At the r2SCAN meta-GGA level, an In atom (with a share of the trapped electrons; neighbours O at 2.15, 2.19, 2.24 and 2.24 Å; nearest metal Ga at 2.66 Å; 4.97 Å from the defect) at interstitial H (charge -1; as a hydroxyl; nearest metals Zn at 2.4 Å, Ga at 2.4 Å, In at 2.6 Å, In at 2.8 Å and Zn at 3.0 Å) in amorphous mixed oxide of indium, gallium and zinc in the atomic proportions 2:1:3 (remark: such values missed their lab check, which had only other elements; a learned potential made the glass; metals trap two of the electrons, and in HSE06 such forms are almost never as stable as charge +1; the sign means little, as η is near 1) shows a quadrupole coupling C_Q of ¹¹⁵In of 237 MHz and a field-gradient asymmetry η of 0.94. At the rev-vdW-DF2 level, the band of the O-H stretch of weakly hydrogen-bonded OH bonded to Ga (one mode per cell) at the reacting site before the step O-H* + O-SiH2(NHtBu)* → (O)2SiH2* + tBuNH2 (earlier: SiH2(NHtBu)2 binds at O-H and loses NHtBu as tBuNH2) on amorphous InGaZnO4 with 6.9 OH per nm² (1.2 nm² cell) (remark: one small patch, and a learned potential made the glass) shows a mean length of the stretching bonds of 0.972 Å. At the TASK level, As on Ga's site near the interface of Al2O3 on As-terminated In0.5Ga0.5As(001) (2.3 Å into the In0.5Ga0.5As from interface 1, the upper As-terminated (001) face of In0.5Ga0.5As against Al2O3) (remark: one site in one model; a metastable level in HSE06; the same calculation in HSE06 missed its lab check) shows a transition level above valence band of In0.5Ga0.5As (-1/-2) of 0.71 eV. According to harmonic transition-state theory on RPBE//rev-vdW-DF2, the reaction Hf(CH3O)(MeCp)2(NH2)* + H* → Hf(MeCp)2(NH2)* + CH3OH* on Hf/N-terminated HfN(100) (remark: the barrier may be too low, as DFT didn't follow the whole path; the barrier may be far too high, as the path may not begin at the reactant's lowest pose) has a log10 of the forward rate constant in s⁻¹ (200 °C, per site at unit coverages) of -19.0, a log10 of the forward rate constant in s⁻¹ (300 °C, per site at unit coverages) of -13.3, a log10 of the forward rate constant in s⁻¹ (400 °C, per site at unit coverages) of -9.3 and a log10 of the backward rate constant in s⁻¹ (300 °C, per site at unit coverages) of 2.5. According to binary-encounter-Bethe (BEB) theory on G0W0 levels//ωB97X-D3(BJ), gaseous AsH2(OMe) (name: methoxyarsine) (remark: not checked against measurements) has an electron-impact ionization rate coefficient (Maxwellian electrons, kT = 2 eV) of 2.2e-16 m³/s, an electron-impact ionization rate coefficient (Maxwellian electrons, kT = 3 eV) of 1.9e-15 m³/s, an electron-impact ionization rate coefficient (Maxwellian electrons, kT = 5 eV) of 1.3e-14 m³/s and an electron-impact ionization rate coefficient (Maxwellian electrons, kT = 10 eV) of 6.7e-14 m³/s. According to HSE06 on r2SCAN geometries, a Zn atom (bonded to 4 O; to 3 O without the defect; 3.52 Å from the defect) at interstitial H (charge -1; as a hydroxyl; nearest metals Zn at 2.4 Å, Zn at 2.5 Å, Zn at 2.6 Å, Zn at 2.8 Å and In at 3.3 Å) in amorphous In-Zn mixed oxide with a molar In-to-Zn ratio of 1:1 (remark: such values missed their lab check; a learned potential made the glass; it may ionize in a larger cell; metals trap two of the electrons, and in HSE06 such forms are almost never as stable as charge +1) has a quadrupole coupling C_Q of ⁶⁷Zn of 35.6 MHz. According to rev-vdW-DF2, the surface reaction MoCl4* + SiI3* → MoCl3* + SiClI3* on an Mo/Si-terminated (110) slab of tetragonal MoSi2 (remark: this method puts whole depositions too far uphill) has a reaction energy (each species adsorbed separately) of 0.90 eV. At the r2SCAN-D4 on a saddle from the learned potential OrbMol-v2 level, the gas-phase proton-transfer reaction RhH(CO)4 + PH3 → Rh(PH2)(CO)4 + H2 (remark: not checked against measurements; DFT didn't confirm this saddle) shows a transition-state electronic energy relative to the separated reactants (singlet path) of 289.6 kJ/mol. At the PBEsol on HSE06 geometries level, C-site F neighboring Si-site vanadium in 4H-carborundum (4H polytype, charge +1, spin 3/2, on the hexagonal site of C and the quasi-cubic site of Si, about C1 symmetry, nucleus: Si with 4 C at 1.86 to 1.89 Å, 3.12 Å from the atom with the most spin) (remark: this charge is never the stable one; a state with opposed spins is lower; the ground state is unsure) shows a net spin on the atom (in its Voronoi cell) of 0.022 electrons. At the PBEsol on HSE06 geometries level, the (Au_Si + Se_Si) complex in elemental silicon-I (charge +2, spin 1/2, about Cs symmetry, nucleus: Si with 4 Si at 2.35 to 2.36 Å, 3.74 Å from the atom with the most spin) shows a net spin on the atom (in its Voronoi cell) of 0.021 electrons. According to LC-ωPBE-D3(BJ)/SMD//B3LYP-D4, acid-promoted Si-C bond cleavage of SiF3-CH2NH2 by H3O⁺ in aqueous solution, a cluster model for as-deposited and plasma-treated low-k dielectrics (3 further explicit waters, etchant at 1 mol/L, associative path) (remark: this method missed its lab check; the change with temperature is unreliable) has a log10 of the Eyring rate per bond in s⁻¹ (80 °C, 1 mol/L of etchant) of -6.1 and a log10 of the Eyring rate per bond in s⁻¹ (160 °C, 1 mol/L of etchant) of -2.7. At the r2SCAN ΔSCF level, a Ga atom (neighbours O at 1.84, 1.84 and 1.88 Å; H at 1.65 Å; nearest metal In at 3.18 Å; 1.65 Å from the defect) at an O vacancy holding two H (charge 0; as two H on metals; the missing O was bonded to 2 In, 1 Ga and 1 Zn; nearest metals Zn at 1.7 Å, Ga at 2.0 Å, In at 2.8 Å, In at 2.8 Å and In at 3.2 Å) in amorphous mixed oxide of indium, gallium and zinc in the atomic proportions 3:2:1 (remark: not checked against measurements; a learned potential made the glass; includes a lasting rearrangement of the glass) shows a core-level Ga 2p binding-energy shift (relative to its element's mean in the defect-free film) of 0.04 eV. At the transition-state theory with Eckart tunneling on PW6B95-D3(BJ)//ωB97X-D3(BJ) level, the gas-phase protolysis Ni(CH2CHCH2)Cp + CH3CH2OH → Ni(CH3CH2O)Cp + CH3CHCH2 (remark: the same calculation in ωB97M-V missed its lab check on rates; needs a change of spin, so may be far slower; another path, which needs no crossing of spins, may set the rate) shows a log10 of the rate constant in cm³ molecule⁻¹ s⁻¹ (100 °C, triplet path, high-pressure limit) of -22.0, a log10 of the rate constant in cm³ molecule⁻¹ s⁻¹ (200 °C, triplet path, high-pressure limit) of -20.4, a log10 of the rate constant in cm³ molecule⁻¹ s⁻¹ (300 °C, triplet path, high-pressure limit) of -19.4 and a log10 of the rate constant in cm³ molecule⁻¹ s⁻¹ (400 °C, triplet path, high-pressure limit) of -18.5. At the TASK on r2SCAN+rVV10 geometries level, Cl_S-doped HfS2 (P-3m1) at 2.08% site fraction, 6.2×10²⁰ Cl/cm³ (bulk layered crystal, periodic array of neutral dopants, at the undoped r2SCAN+rVV10 lattice, no spin-orbit coupling) (remark: not checked against measurements) shows a number of free electrons per dopant of 1. At the r2SCAN meta-GGA level, an In atom (bonded to 4 O; 3.09 Å from the defect) at interstitial H (charge +1; as a hydroxyl; nearest metals In at 2.6 Å, In at 2.7 Å, In at 3.1 Å, In at 3.3 Å and In at 3.4 Å) in amorphous-phase In2O3 (remark: such values missed their lab check, which had only other elements; a learned potential made the glass; includes a lasting rearrangement of the glass) shows a quadrupole coupling C_Q of ¹¹⁵In of 255 MHz and a field-gradient asymmetry η of 0.67. According to r2SCAN molecular dynamics, the recoil ejection of H from the surface of initially clean Mo(110) surface with H at a coverage of 1.2 × 10¹⁴ cm⁻² (kick along the outward normal to the H atom, which has 3 H-Mo bonds to the surface and is outermost, 0.84 nm² cell at 0 K, one trajectory after a recoil of 3.258 eV) has a gain in potential energy (at 2.21 fs) of 0.50 eV, a gain in potential energy (at 4.76 fs) of 1.47 eV, a gain in potential energy (at 7.48 fs) of 2.25 eV, a gain in potential energy (at 12.16 fs) of 2.80 eV and a gain in potential energy (at 18.98 fs) of 3.02 eV. According to rev-vdW-DF2, an ordered monolayer of the alcohol C12H26O (R-OH → RO* + ½ H2, R = dodecyl) on bare Ag(111) (5.56 molecules per nm², 2 per cell) has a number of gauche bonds in the tails of 0 per cell, a mean number of bonds to the surface of 3 per molecule and a mean bond length from the molecule's O to the surface's Ag of 2.31 Å. At the HSE06 on r2SCAN+rVV10 geometries level, non-polar orthorhombic HfO2 (space group Pbcn) co-doped with 6.25 cat.% Al and 6.25 cat.% Ta (clamped to the polar phase's (001) plane at -2% biaxial strain, in its own lowest orientation, one quasi-random Hf28Al2Ta2O64 cell) (remark: not checked against measurements) shows an energy relative to the polar Pca21 film of -80.1 meV per formula unit. According to DD-PBE0 on HSE06 geometries, the (B_Mg + F_O) complex in periclase (magnesium monoxide) (charge -1, spin 1/2, about Cs symmetry) has a net spin on all the B atoms of 0.65 electrons, a net spin on all the F atoms of 0.01 electrons, a net spin on all the Mg atoms of 0.11 electrons and a net spin on all the O atoms of 0.23 electrons. According to rev-vdW-DF2//r2SCAN+rVV10, the reaction Zn* + SMe2(g) → Zn(SMe2)* at a top Zn atom (originally bonded to 4 Cl) on delta-ZnCl2 (100) (1.82 nm² cell) (remark: not checked against measurements) has a reaction energy of the ligand's uptake of -0.66 eV. According to r2SCAN meta-GGA, an O atom (bonded to 2 In and 2 Ga; 2.66 Å from the defect) at an O vacancy holding one H (charge +1; as H on metal; the missing O was bonded to 2 In and 1 Ga; nearest metals Ga at 1.9 Å, In at 2.3 Å, In at 2.6 Å, In at 3.2 Å and In at 3.4 Å) in amorphous In-Ga oxide (In:Ga = 2:1) (remark: not checked against measurements; a learned potential made the glass; without the cell's charged background, about 0.2 eV higher per unit of positive charge; with the core hole its sign may differ) has an initial-state O 1s binding-energy shift (relative to its element's mean in the defect-free film) of 0.71 eV and an initial-state O 1s binding-energy shift (relative to the same atom without the defect) of 0.19 eV. According to HSE06 hybrid DFT, a Si atom (bonded to 2 O at 1.59 to 1.62 Å and 1 C at 1.91 Å; 2.5 Å from the defect's centre; 1.3 Å into the amorphous SiO2 from the interface) at interstitial C (charge +1; spin moment 1 μB; 0.9 Å into the 4H-SiC from the interface) in a stack of SiO2/4H-SiC(1-100) stack (remark: one small model of the interface; includes a wider rearrangement of the stack; atoms move off their sites) has an intrinsic-atomic-orbital (IAO) charge of Si (ground state) of 1.26 e. At the DFT (PBEsol) level, Hf0.5Zr0.5O2:Sn (Pca2₁, Sn on 6.25% of cation sites) ((111) film at +2% biaxial strain, one quasi-random Hf15Zr15Sn2O64 cell, uniform polarization reversal through the tetragonal structure) (remark: the same calculation in r2SCAN+rVV10 missed its lab check; real films switch at far lower fields) shows an intrinsic coercive field from the path's steepest slope (forward) of 9.9 MV/cm and an intrinsic coercive field from the path's steepest slope (backward) of 10.1 MV/cm. According to rev-vdW-DF2//r2SCAN+rVV10, the reaction O-Ge(OEt)3* + Se(SiMe3)2 → O-Ge(OEt)2(Se(SiMe3))* + SiMe3(OEt) (ligand swap with a co-reactant; following O-H* + Ge(OEt)4 → O-Ge(OEt)3* + EtOH; the grafted Ge is bonded to one O of the surface) on α-cristobalite SiO2(101) with 4.9 single silanols per nm² (1.63 nm² cell) (remark: not checked against measurements) has an adsorption energy before reaction (negative if bound) of -0.68 eV, a reaction energy (from the separated reactants to the separated products) of -0.65 eV, a reaction energy (from the separated reactants to the separated products, at the best site found) of -0.84 eV, a reaction energy (from the separated reactants to the adsorbed products, before desorption) of -1.04 eV and a desorption energy of the gaseous product of 0.40 eV.